Within PBEsol+SOC, CoCrAs2 in Pmn21 is found to have an electronic DOS in a window of about ±0.4 eV centered on the Fermi energy of 0.714 states/eV per atom, a largest on-site spin moment of 2.395 μ_B and a max. abs. orbital moment on a single atom of 0.028 μ_B.